Relaxed structures from a DFT study of a Si dangling bond (backed by three Si) near the interface of Al2O3 on Si(001)

They can include metastable forms and reference structures, such as a clean host or a free molecule. Learned potentials proposed many of the starting structures, and made any amorphous part.

A reaction's end (Al54H7NO93Si104), relaxed in r2SCAN:
259
Lattice="10.8885 0 0 0 10.8885 0 0.0498 0.3116 31.9149" pbc="T T T"
O 1.466 4.259 0.02
O 4.05 7.103 0.101
Si 0.248 5.303 0.518
Si 5.118 5.928 0.529
Si 6.016 10.44 0.49
Si 8.377 2.585 0.55
Si 7.749 8.774 0.631
Si 10.705 0.443 0.682
Si 2.576 3.202 0.681
Si 3.055 8.264 0.705
Si 6.878 1.344 1.842
Si 1.395 6.972 1.797
Si 6.82 6.983 1.83
Si 1.447 1.561 1.945
Si 9.58 4.173 1.868
Si 9.505 9.703 1.881
Si 4.117 4.35 1.976
Si 4.324 9.688 1.992
Si 5.53 2.851 3.146
Si 2.86 0.171 3.223
Si 8.223 5.603 3.153
Si 0.051 8.324 3.167
Si 8.222 0.146 3.346
Si 0.025 2.867 3.314
Si 2.722 5.673 3.303
Si 5.559 8.28 3.364
Si 6.875 4.229 4.535
Si 1.438 9.688 4.539
Si 4.174 1.551 4.593
Si 1.4 4.262 4.636
Si 9.576 6.969 4.555
Si 9.586 1.513 4.675
Si 4.124 6.971 4.664
Si 6.897 9.652 4.702
Si 5.513 5.574 5.938
Si 0.096 0.14 5.953
Si 5.511 0.174 5.983
Si 2.792 2.893 5.958
Si 8.216 2.906 5.97
Si 0.041 5.629 5.966
Si 8.267 8.296 6.007
Si 2.77 8.355 5.971
Si 1.438 1.515 7.321
Si 6.876 1.535 7.345
Si 4.156 4.243 7.316
Si 9.582 4.26 7.333
Si 6.868 6.933 7.327
Si 1.421 6.985 7.331
Si 4.135 9.699 7.337
Si 9.635 9.683 7.329
Si 2.781 0.161 8.701
Si 8.271 0.163 8.677
Si 0.062 2.878 8.675
Si 5.505 2.899 8.689
Si 2.804 5.614 8.668
Si 8.231 5.603 8.707
Si 0.082 8.345 8.705
Si 5.511 8.32 8.676
Si 4.153 1.525 10.029
Si 1.433 4.25 10.014
Si 9.592 6.998 10.041
Si 6.908 9.677 10.018
Si 9.606 1.522 10.08
Si 6.876 4.239 10.063
Si 4.159 6.961 10.06
Si 1.421 9.701 10.087
Si 5.569 0.185 11.34
Si 2.778 2.874 11.37
Si 8.211 2.868 11.434
Si 0.069 5.628 11.352
Si 5.561 5.627 11.429
Si 2.786 8.322 11.413
Si 8.246 8.338 11.435
Si 0.064 0.165 11.479
Si 4.194 4.195 12.687
Si 9.571 4.308 12.701
Si 4.229 9.71 12.653
Si 6.871 1.479 12.826
Si 1.441 1.559 12.804
Si 1.398 6.956 12.761
Si 6.927 6.982 12.842
Si 9.556 9.698 12.857
Si 2.952 0.183 14.023
Si 2.841 5.553 13.977
Si 5.5 2.867 14.142
Si 10.889 2.984 14.06
Si 5.548 8.427 14.096
Si 8.291 5.586 14.216
Si 0.033 8.301 14.174
Si 8.187 0.158 14.294
Si 4.175 6.968 15.252
Si 1.576 9.716 15.279
Si 1.486 4.246 15.353
Si 9.56 1.686 15.513
Si 6.873 4.176 15.519
Si 4.154 1.536 15.574
Si 9.584 6.95 15.699
Si 6.77 9.671 15.731
Si 0.457 0.525 16.436
Si 2.176 2.324 16.518
Si 5.647 5.812 16.619
Si 2.711 8.162 16.589
Si 0.537 5.847 16.74
H 10.073 9.201 16.743
Si 7.993 2.717 17.046
Si 5.616 0.44 17.092
O 1.556 7.096 17.138
Si 7.863 8.027 17.091
O 6.78 6.809 17.334
N 10.318 10.014 17.303
O 7.002 1.37 17.52
H 4.817 5.232 17.694
H 9.48 10.38 17.742
O 3.58 8.755 17.809
H 0.405 0.977 17.877
H 0.081 9.736 18.067
O 2.164 2.432 18.197
O 0.447 5.091 18.193
O 8.308 3.34 18.483
O 8.319 8.659 18.511
O 5.226 0.357 18.742
Al 1.578 0.897 19.228
Al 1.053 3.662 19.232
O 1.362 10.054 19.253
Al 7.014 0.875 19.428
Al 3.738 8.259 19.452
O 8.781 0.567 19.595
O 2.48 4.707 19.62
O 5.433 7.628 19.602
O 0.365 2.108 19.769
O 5.405 4.712 19.814
Al 1.145 6.075 19.752
O 7.92 5.608 19.873
Al 6.259 6.162 20.023
O 2.233 7.505 20.005
Al 8.582 9.579 20.03
Al 7.636 3.772 20.149
O 10.675 7.236 20.092
O 6.578 2.295 20.318
Al 4.428 0.203 20.42
Al 0.841 8.79 20.396
O 6.889 10.181 20.426
O 2.87 1.028 20.468
Al 9.826 1.591 20.635
Al 3.897 4.437 20.573
O 0.226 4.721 20.556
Al 9.129 6.608 20.724
O 4.259 9.395 20.711
O 10.137 9.616 20.842
Al 5.991 8.687 21.021
O 8.074 8.084 21.139
O 9.059 3.119 21.172
O 4.109 3.026 21.608
O 6.089 6.633 21.781
O 5.199 0.734 21.934
Al 2.766 1.909 22.018
O 3.411 5.497 22.009
O 10.585 0.922 22.062
Al 5.831 2.499 22.069
O 6.916 4.058 22.056
Al 10.452 4.417 22.148
O 1.368 9.227 22.127
O 9.083 5.673 22.255
O 1.494 3.14 22.352
Al 10.617 10.035 22.546
Al 4.648 6.466 22.764
O 6.199 9.127 22.776
O 7.356 1.663 22.901
Al 8.21 8.431 22.93
Al 6.66 10.923 22.896
Al 8.317 3.113 22.975
Al 2.176 4.646 22.976
O 0.724 5.608 23.058
Al 7.22 5.566 23.11
O 9.997 8.296 23.208
O 2.151 0.918 23.325
O 3.972 7.958 23.277
O 8.351 10.21 23.256
Al 2.425 8.773 23.419
Al 0.406 1.8 23.527
O 10.06 3.165 23.459
O 5.287 2.735 23.962
O 5.486 5.568 23.992
Al 10.908 6.982 23.963
O 7.647 7.134 23.981
O 7.939 4.335 24.32
Al 4.978 9.185 24.29
O 10.737 10.823 24.264
O 2.989 4.12 24.424
O 5.745 10.833 24.51
O 1.466 7.844 24.587
Al 4.748 4.204 24.712
O 3.207 9.785 24.703
Al 9.118 10.493 24.851
Al 2.152 0.452 25.084
Al 5.078 1.427 25.088
O 1.035 2.056 25.307
O 10.246 6.149 25.365
Al 8.861 5.055 25.6
O 3.448 1.582 25.702
Al 7.386 7.674 25.668
O 5.698 8.289 25.661
O 8.534 9.052 25.705
Al 2.309 3.166 25.858
O 8.558 0.621 26.197
Al 1.986 8.433 26.216
O 1.44 10.218 26.434
O 4.484 4.346 26.489
O 1.843 4.919 26.538
O 7.713 6.09 26.458
O 5.874 2.028 26.564
O 9.864 4.218 26.82
O 3.459 7.44 26.771
Al 0.275 5.736 26.92
Al 3.379 5.703 27.069
Al 7.349 1.376 27.184
O 0.787 7.516 27.191
Al 5.173 8.11 27.43
Al 8.221 9.752 27.373
O 2.724 2.898 27.741
Al 4.72 2.867 27.68
O 7.248 8.284 27.688
Al 0.406 10.86 27.739
Al 9.668 2.973 28.003
O 9.934 9.72 27.96
O 7.957 2.646 28.191
Al 7.61 6.584 28.183
O 7.043 10.887 28.215
O 10.613 1.515 28.34
O 5.648 6.542 28.27
O 4.675 9.424 28.395
O 9.432 6.883 28.539
Al 10.635 8.13 28.494
O 0.516 5.222 28.685
O 4.425 1.353 28.771
Al 2.696 1.539 28.948
Al 1.903 4.191 28.899
O 3.31 5.28 28.853
O 1.796 10.936 28.928
O 5.594 3.776 28.961
Al 5.448 10.756 29.124
O 7.956 5.22 29.303
Al 4.996 5.399 29.422
Al 7.274 3.636 29.54
Al 9.81 5.405 29.623
O 9.908 3.512 29.689
O 1.645 2.684 29.906
O 0.567 8.578 29.892
Al 10.847 2.069 30.185
Al 1.407 9.94 30.374
O 5.714 10.933 30.838
O 0.397 0.424 31.032
O 5.534 5.554 31.034
O 7.538 3.16 31.161
O 10.298 6.021 31.165
H 8.22 8.713 31.16
H 3.446 2.898 31.516
O 2.641 9.624 31.488
O 9.794 1.987 31.883

A reaction's end (Al54H7NO93Si104), relaxed in r2SCAN:
259
Lattice="10.8885 0 0 0 10.8885 0 0.0498 0.3116 31.9149" pbc="T T T"
O 1.443 4.239 0.033
O 4.035 7.094 0.103
Si 8.364 2.574 0.542
Si 0.23 5.289 0.518
Si 5.105 5.92 0.527
Si 6.006 10.424 0.49
Si 7.739 8.76 0.63
Si 10.691 0.439 0.678
Si 2.56 3.186 0.679
Si 3.043 8.252 0.716
Si 6.863 1.334 1.834
Si 1.378 6.958 1.794
Si 6.806 6.973 1.83
Si 1.432 1.549 1.946
Si 9.559 4.162 1.867
Si 9.492 9.695 1.875
Si 4.102 4.338 1.969
Si 4.315 9.678 1.996
Si 5.514 2.84 3.139
Si 2.844 0.158 3.221
Si 8.206 5.592 3.151
Si 0.036 8.314 3.161
Si 8.206 0.136 3.338
Si 0.008 2.856 3.309
Si 2.706 5.659 3.296
Si 5.548 8.269 3.364
Si 6.856 4.219 4.529
Si 9.559 6.96 4.549
Si 1.42 9.677 4.534
Si 4.157 1.542 4.586
Si 1.382 4.25 4.63
Si 9.567 1.502 4.668
Si 4.106 6.96 4.656
Si 6.883 9.645 4.698
Si 0.076 0.13 5.945
Si 5.494 5.565 5.932
Si 5.492 0.164 5.975
Si 2.773 2.881 5.951
Si 8.195 2.895 5.961
Si 0.024 5.619 5.958
Si 2.752 8.343 5.961
Si 8.251 8.288 6.001
Si 1.414 1.504 7.312
Si 6.854 1.527 7.336
Si 4.136 4.234 7.307
Si 9.56 4.25 7.321
Si 6.849 6.926 7.318
Si 1.404 6.975 7.321
Si 4.114 9.689 7.326
Si 9.616 9.674 7.323
Si 2.757 0.148 8.688
Si 8.246 0.155 8.667
Si 0.036 2.868 8.663
Si 5.484 2.892 8.678
Si 2.784 5.604 8.659
Si 8.211 5.594 8.695
Si 0.065 8.335 8.694
Si 5.488 8.312 8.665
Si 4.122 1.52 10.009
Si 1.405 4.243 9.999
Si 4.143 6.948 10.049
Si 9.575 6.988 10.025
Si 6.878 9.675 10.008
Si 9.577 1.515 10.069
Si 6.853 4.235 10.052
Si 1.402 9.686 10.079
Si 5.533 0.189 11.325
Si 0.05 5.62 11.344
Si 2.748 2.867 11.351
Si 8.183 2.866 11.424
Si 5.543 5.619 11.426
Si 2.77 8.303 11.403
Si 8.221 8.326 11.407
Si 0.036 0.152 11.459
Si 4.209 9.696 12.637
Si 4.16 4.184 12.67
Si 9.545 4.305 12.691
Si 1.412 1.548 12.78
Si 6.825 1.491 12.809
Si 1.387 6.935 12.756
Si 6.922 6.973 12.832
Si 9.524 9.683 12.825
Si 2.894 0.144 13.999
Si 10.851 2.969 14.046
Si 2.828 5.528 13.99
Si 5.445 2.872 14.146
Si 10.882 8.275 14.136
Si 5.551 8.431 14.074
Si 8.136 0.143 14.237
Si 8.285 5.586 14.223
Si 4.175 6.981 15.223
Si 1.479 9.695 15.26
Si 1.447 4.225 15.365
Si 9.455 1.671 15.461
Si 6.799 4.227 15.515
Si 4.109 1.481 15.552
Si 9.612 6.956 15.688
Si 6.768 9.685 15.709
Si 0.465 0.619 16.273
Si 2.155 2.297 16.537
Si 2.728 8.189 16.553
Si 5.691 5.945 16.658
Si 0.566 5.867 16.768
Si 7.877 2.737 17.009
Si 7.991 8.124 17.033
Si 5.575 0.41 17.098
O 1.582 7.125 17.094
O 6.86 6.936 17.315
O 6.96 1.359 17.503
H 10.694 2.866 17.544
O 3.657 8.745 17.735
H 4.893 5.401 17.774
H 10.154 3.152 17.982
H 0.137 10.012 18.027
N 0.174 11.024 17.971
O 2.103 2.29 18.197
O 0.56 5.135 18.228
H 10.162 0.474 18.323
O 8.182 3.379 18.444
O 8.579 8.798 18.384
O 5.185 0.374 18.734
Al 1.573 0.691 19.289
Al 1.094 3.545 19.276
Al 7.036 0.894 19.409
Al 3.51 8.519 19.464
O 1.905 9.799 19.46
O 8.813 0.644 19.622
O 5.363 7.679 19.634
O 2.526 4.572 19.652
O 5.488 4.699 19.843
Al 1.188 5.991 19.781
O 0.447 1.988 19.911
O 7.907 5.656 19.852
Al 6.239 6.234 20.009
Al 8.678 9.623 19.97
Al 7.528 3.819 20.148
O 10.714 7.18 20.149
O 2.278 7.38 20.068
O 6.554 2.279 20.326
O 6.939 10.175 20.299
Al 4.455 0.28 20.44
O 2.896 1.081 20.476
O 0.252 4.633 20.545
Al 0.915 8.672 20.465
Al 3.96 4.415 20.591
Al 9.833 1.619 20.725
Al 9.119 6.634 20.708
O 4.283 9.482 20.754
O 10.287 9.693 20.752
Al 5.962 8.778 20.951
O 9.028 3.149 21.149
O 8.155 8.146 21.085
O 4.152 3.022 21.647
O 6.151 6.614 21.792
O 5.257 0.733 21.963
Al 2.792 1.923 22.027
O 3.45 5.487 22.012
Al 5.857 2.488 22.109
O 6.911 4.053 22.067
Al 10.435 4.476 22.131
O 10.499 0.928 22.195
O 9.075 5.696 22.234
O 1.388 9.159 22.175
O 1.53 3.147 22.394
Al 10.668 10.016 22.567
Al 4.69 6.47 22.745
O 6.255 9.144 22.731
O 7.392 1.674 22.931
Al 8.194 8.447 22.894
Al 8.331 3.138 22.964
Al 2.197 4.672 22.982
O 0.742 5.641 23.013
Al 6.702 10.937 22.955
Al 7.224 5.58 23.099
O 9.997 8.286 23.159
O 2.133 0.914 23.296
O 4.014 7.957 23.274
O 8.386 10.21 23.302
O 10.079 3.239 23.43
Al 0.46 1.917 23.487
Al 2.45 8.724 23.455
O 5.292 2.719 23.991
O 5.496 5.57 23.997
Al 10.912 6.992 23.951
O 7.662 7.149 23.969
O 7.947 4.349 24.311
Al 4.988 9.181 24.288
O 10.857 10.659 24.331
O 2.992 4.14 24.443
O 5.745 10.819 24.524
O 1.483 7.8 24.614
Al 4.761 4.204 24.717
O 3.201 9.77 24.704
Al 9.202 10.435 24.882
Al 2.052 0.399 25.046
Al 5.029 1.399 25.094
O 0.995 2.071 25.274
O 10.266 6.135 25.349
Al 8.872 5.054 25.591
O 3.387 1.542 25.66
Al 7.4 7.668 25.657
O 5.713 8.285 25.657
O 8.574 9.014 25.74
Al 2.312 3.127 25.844
O 8.584 0.591 26.192
Al 1.991 8.414 26.241
O 4.508 4.33 26.495
O 7.728 6.089 26.453
O 1.456 10.191 26.48
O 5.845 1.976 26.57
O 1.853 4.883 26.584
O 9.871 4.21 26.809
O 3.47 7.423 26.773
Al 0.28 5.724 26.917
Al 3.406 5.686 27.07
Al 7.349 1.346 27.153
O 0.787 7.495 27.208
Al 5.189 8.1 27.43
Al 8.231 9.728 27.393
Al 4.728 2.85 27.691
O 2.743 2.862 27.723
O 7.235 8.274 27.703
Al 0.415 10.835 27.769
Al 9.666 2.953 27.98
O 9.938 9.705 27.996
O 7.952 2.631 28.152
Al 7.608 6.573 28.18
O 7.05 10.874 28.213
O 10.62 1.503 28.33
O 5.646 6.52 28.261
O 4.676 9.413 28.391
Al 10.64 8.109 28.516
O 9.42 6.881 28.556
O 0.501 5.211 28.686
O 4.43 1.341 28.789
Al 1.9 4.181 28.834
O 3.318 5.256 28.849
Al 2.702 1.528 28.954
O 5.602 3.757 28.965
O 1.801 10.928 28.954
Al 5.453 10.742 29.12
O 7.951 5.202 29.291
Al 5.002 5.379 29.422
Al 7.288 3.609 29.521
Al 9.8 5.388 29.618
O 9.885 3.491 29.672
O 1.638 2.69 29.879
O 0.58 8.56 29.91
Al 10.848 2.066 30.172
Al 1.404 9.932 30.391
O 5.713 10.909 30.837
O 0.386 0.421 31.03
O 5.531 5.552 31.035
O 7.529 3.141 31.148
O 10.278 5.999 31.166
H 8.207 8.698 31.159
H 3.424 2.876 31.513
O 2.63 9.628 31.514
O 9.786 1.986 31.883

A reaction's end (Al54H7NO93Si104), relaxed in r2SCAN:
259
Lattice="10.8885 0 0 0 10.8885 0 0.0498 0.3116 31.9149" pbc="T T T"
O 1.468 4.26 0.017
O 4.052 7.104 0.099
Si 8.378 2.585 0.549
Si 0.25 5.304 0.516
Si 5.119 5.929 0.527
Si 6.017 10.441 0.489
Si 7.751 8.775 0.629
Si 10.707 0.443 0.681
Si 2.578 3.203 0.679
Si 3.057 8.264 0.703
Si 6.879 1.345 1.841
Si 1.397 6.972 1.795
Si 6.822 6.983 1.828
Si 1.449 1.562 1.943
Si 9.582 4.173 1.867
Si 9.506 9.704 1.881
Si 4.118 4.351 1.975
Si 4.326 9.689 1.99
Si 5.532 2.853 3.145
Si 2.862 0.172 3.222
Si 8.226 5.604 3.152
Si 0.054 8.325 3.166
Si 8.224 0.147 3.345
Si 0.028 2.868 3.312
Si 2.724 5.674 3.301
Si 5.561 8.281 3.362
Si 6.878 4.23 4.533
Si 1.44 9.689 4.538
Si 4.176 1.552 4.591
Si 1.402 4.262 4.634
Si 9.578 6.97 4.554
Si 9.588 1.514 4.674
Si 4.126 6.972 4.663
Si 6.899 9.653 4.701
Si 5.515 5.575 5.937
Si 0.099 0.141 5.952
Si 5.513 0.174 5.982
Si 2.794 2.894 5.957
Si 8.218 2.907 5.969
Si 0.044 5.63 5.966
Si 8.269 8.297 6.006
Si 2.773 8.356 5.97
Si 1.44 1.516 7.321
Si 6.878 1.536 7.344
Si 4.159 4.244 7.316
Si 9.584 4.261 7.333
Si 6.87 6.933 7.326
Si 1.423 6.986 7.33
Si 4.138 9.7 7.337
Si 9.637 9.684 7.328
Si 2.783 0.162 8.701
Si 8.273 0.164 8.676
Si 0.065 2.879 8.675
Si 5.507 2.9 8.688
Si 2.806 5.615 8.668
Si 8.233 5.604 8.706
Si 0.084 8.346 8.705
Si 5.513 8.321 8.675
Si 4.155 1.526 10.029
Si 1.436 4.251 10.013
Si 9.594 6.998 10.04
Si 6.91 9.678 10.018
Si 9.608 1.523 10.079
Si 6.878 4.239 10.063
Si 4.161 6.962 10.06
Si 1.423 9.702 10.086
Si 5.571 0.185 11.34
Si 2.78 2.874 11.37
Si 8.212 2.868 11.434
Si 0.071 5.629 11.352
Si 5.563 5.628 11.429
Si 2.788 8.322 11.413
Si 8.248 8.339 11.434
Si 0.066 0.166 11.479
Si 4.195 4.196 12.687
Si 9.573 4.309 12.701
Si 4.23 9.711 12.653
Si 6.872 1.479 12.826
Si 1.443 1.56 12.804
Si 1.399 6.957 12.761
Si 6.928 6.983 12.842
Si 9.557 9.699 12.856
Si 2.953 0.184 14.023
Si 2.842 5.553 13.978
Si 5.501 2.867 14.143
Si 10.89 2.984 14.06
Si 5.549 8.428 14.096
Si 8.293 5.586 14.216
Si 0.034 8.302 14.174
Si 8.188 0.157 14.295
Si 4.176 6.968 15.253
Si 1.577 9.716 15.28
Si 1.486 4.245 15.354
Si 9.561 1.685 15.514
Si 6.875 4.175 15.519
Si 4.154 1.536 15.575
Si 9.585 6.95 15.699
Si 6.771 9.67 15.731
Si 0.458 0.525 16.438
Si 2.176 2.324 16.52
Si 5.649 5.811 16.619
Si 2.712 8.162 16.59
Si 0.538 5.847 16.741
H 10.074 9.199 16.75
Si 7.993 2.716 17.047
Si 5.616 0.439 17.093
O 1.557 7.095 17.138
Si 7.863 8.027 17.092
O 6.78 6.809 17.335
N 10.32 10.014 17.306
O 7.001 1.369 17.521
H 4.819 5.231 17.694
H 9.482 10.382 17.745
O 3.579 8.756 17.81
H 0.402 0.979 17.878
H 0.083 9.737 18.071
O 2.161 2.432 18.198
O 0.446 5.092 18.194
O 8.308 3.338 18.485
O 8.319 8.66 18.512
O 5.226 0.357 18.744
Al 1.577 0.897 19.229
Al 1.05 3.662 19.233
O 1.361 10.053 19.255
Al 7.013 0.874 19.429
Al 3.736 8.259 19.453
O 8.78 0.566 19.597
O 2.477 4.706 19.623
O 5.431 7.628 19.603
O 0.363 2.107 19.771
O 5.402 4.712 19.814
Al 1.143 6.074 19.753
O 7.919 5.607 19.874
Al 6.257 6.161 20.023
O 2.232 7.505 20.006
Al 8.581 9.578 20.032
O 10.673 7.236 20.094
Al 7.635 3.771 20.151
O 6.576 2.294 20.319
Al 4.427 0.202 20.421
Al 0.84 8.79 20.398
O 6.888 10.18 20.429
O 2.868 1.028 20.468
Al 9.825 1.59 20.636
Al 3.895 4.437 20.574
O 0.221 4.721 20.556
Al 9.128 6.606 20.725
O 4.258 9.394 20.713
O 10.136 9.616 20.843
Al 5.989 8.686 21.023
O 8.073 8.082 21.14
O 9.058 3.118 21.173
O 4.107 3.026 21.609
O 6.087 6.633 21.781
O 5.197 0.733 21.935
Al 2.764 1.909 22.019
O 3.409 5.497 22.011
O 10.584 0.921 22.063
Al 5.829 2.499 22.07
O 6.914 4.057 22.057
Al 10.451 4.415 22.149
O 1.367 9.226 22.128
O 9.081 5.672 22.256
O 1.491 3.14 22.352
Al 10.615 10.034 22.547
Al 4.646 6.466 22.765
O 6.197 9.126 22.778
O 7.355 1.662 22.902
Al 8.209 8.43 22.93
Al 6.659 10.923 22.896
Al 8.315 3.113 22.976
Al 2.174 4.646 22.976
O 0.722 5.607 23.058
Al 7.218 5.565 23.111
O 9.996 8.296 23.209
O 2.15 0.918 23.326
O 3.971 7.958 23.277
O 8.35 10.209 23.256
Al 2.424 8.772 23.42
Al 0.404 1.799 23.529
O 10.058 3.164 23.461
O 5.286 2.734 23.963
O 5.484 5.567 23.993
Al 10.906 6.981 23.964
O 7.646 7.133 23.982
O 7.936 4.334 24.321
Al 4.977 9.185 24.29
O 10.736 10.822 24.265
O 2.987 4.118 24.424
O 5.744 10.833 24.51
O 1.465 7.843 24.587
Al 4.746 4.203 24.712
O 3.206 9.785 24.703
Al 9.116 10.493 24.851
Al 2.15 0.452 25.085
Al 5.077 1.427 25.088
O 1.034 2.055 25.308
O 10.244 6.149 25.366
Al 8.86 5.054 25.6
O 3.447 1.582 25.702
Al 7.384 7.674 25.668
O 5.696 8.288 25.662
O 8.531 9.052 25.705
Al 2.308 3.165 25.858
O 8.557 0.622 26.195
Al 1.984 8.432 26.216
O 1.439 10.217 26.434
O 4.483 4.346 26.489
O 1.842 4.92 26.536
O 7.712 6.089 26.458
O 5.873 2.027 26.563
O 9.863 4.218 26.819
O 3.457 7.439 26.772
Al 0.274 5.735 26.919
Al 3.377 5.702 27.068
Al 7.348 1.375 27.182
O 0.786 7.515 27.191
Al 5.171 8.109 27.43
Al 8.219 9.751 27.374
O 2.722 2.898 27.741
Al 4.718 2.866 27.679
O 7.247 8.283 27.689
Al 0.405 10.859 27.738
Al 9.667 2.972 28.002
O 9.932 9.72 27.96
O 7.956 2.646 28.19
Al 7.609 6.583 28.183
O 7.041 10.886 28.213
O 10.612 1.514 28.34
O 5.646 6.541 28.269
O 4.673 9.424 28.394
O 9.43 6.883 28.539
Al 10.634 8.129 28.494
O 0.515 5.221 28.684
O 4.423 1.353 28.77
Al 2.695 1.538 28.947
Al 1.902 4.19 28.9
O 3.308 5.279 28.853
O 1.795 10.935 28.926
O 5.593 3.775 28.96
Al 5.447 10.756 29.123
O 7.955 5.219 29.303
Al 4.995 5.398 29.421
Al 7.273 3.635 29.539
Al 9.809 5.404 29.623
O 9.907 3.511 29.688
O 1.643 2.683 29.906
O 0.566 8.578 29.892
Al 10.846 2.068 30.184
Al 1.407 9.939 30.373
O 5.714 10.934 30.837
O 0.397 0.423 31.031
O 5.534 5.554 31.033
O 7.538 3.16 31.16
O 10.298 6.02 31.164
H 8.223 8.714 31.158
H 3.449 2.899 31.513
O 2.642 9.624 31.485
O 9.795 1.987 31.882
